rev-vdW-DF2 gives an adsorbed molybdenum cluster of 6 atoms on single-layer WSe₂ (lowest-energy geometry found, no chemical reaction with the support) (remark: the same calculation in r2SCAN+rVV10 missed its lab check; rests on an intact structure that is metastable against reacting with the surface) an energy cost of dividing into two surface-bound clusters with 4 and 2 atoms of 4.77 eV.

r2SCAN+rVV10 predicts that Ru6 cluster on defective freestanding 1L-MoS₂, with 1 of every 16 top-face S atoms missing (lowest-energy geometry found, no chemical reaction with the support) (remark: this method missed its lab check; each separated part has a vacancy of its own; rests on an intact structure that is metastable against reacting with the surface) has an energy cost of dividing into two surface-bound clusters with 4 and 2 atoms of 1.37 eV.

GGA-PBEsol gives a 6-atom Ta cluster adsorbed on Si(111) whose top Si atoms each carry one CH₃ (lowest-energy geometry found, no chemical reaction with the support) (remark: the same calculation in r2SCAN+rVV10 missed its lab check; rests on an intact structure that is metastable against reacting with the surface) an energy cost of dividing into two surface-bound clusters with 4 and 2 atoms of 7.15 eV and an energy cost of dividing into two surface-bound clusters with 3 and 3 atoms of 5.99 eV.